crystal  symmetry  theory  result
delafossite copper(I) ferrite  -  revPBE  maximum phonon frequency at Γ with the non-analytical term correction 607 1/cm
Au2 Tm1  I4/mmm  GGA-PBE  ΔH_f -0.90 eV atom⁻¹